Simulation summary

According to r2SCAN, Am2NO [R-3m, #166] has a real permittivity ε′ at 633 nm of 4.1 and a dielectric loss factor ε″ at 633 nm wavelength of 6.2.